Computed values

When intermetallic HfZrRhIr (F-43m) is calculated with r2SCAN, the wavelength (dip in reflectance) is 520 nm and the reflectance (dip in reflectance) is 30 %.